DFT results

According to PBE+D3, a 2D sheet of InS (2L, θ = 180°, S atop S) has a calculated lowest direct band-gap energy E_dir of 1.578 eV. At the HSE06@PBE level, a sheet of CdCl2 (two layers, turned 180°, Cl over Cd) shows a calculated lowest direct band-gap energy E_dir of 5.091 eV. According to HSE06@PBE, a 2D sheet of Bi2Se2Te (bilayer, parallel stacking, Se over Se) has a calculated lowest direct band-gap energy E_dir of 1.581 eV. According to HSE06, a sheet of InTe (two layers, turned 180°, Te over Te) has a calculated lowest direct band-gap energy E_dir of 1.930 eV.